{"formula": "Na6PoO5", "sg": "I4mm", "xc": "r2SCAN with spin–orbit coupling", "valence-band spin splitting Δv [meV]": 0.00, "conduction-band spin splitting Δc [meV]": 120}
{"formula": "orthorhombic Nb2SbO7F", "sg": "Cmmm, No. 65", "xc": "r2SCAN with spin–orbit coupling", "valence-band spin splitting Δv [meV]": 0.00, "linear-in-k valence-band spin-splitting parameter [eV Å]": 0.00, "conduction-band spin splitting Δc [meV]": 0.00, "spin-splitting coefficient α for conduction electrons [eV Å]": 0.00}
{"formula": "triclinic Na2SiO2(OH)2·4H2O", "sg": "P-1, No. 2", "xc": "r2SCAN with spin–orbit coupling", "valence-band spin splitting Δv [meV]": 0.00, "linear-in-k valence-band spin-splitting parameter [eV Å]": 0.00, "conduction-band spin splitting Δc [meV]": 0.00, "spin-splitting coefficient α for conduction electrons [eV Å]": 0.00}
{"formula": "cubic Li6HO(PO4)", "sg": "F-43m, No. 216", "xc": "r2SCAN with spin–orbit coupling", "valence-band spin splitting Δv [meV]": 0.00, "conduction-band spin splitting Δc [meV]": 0.00}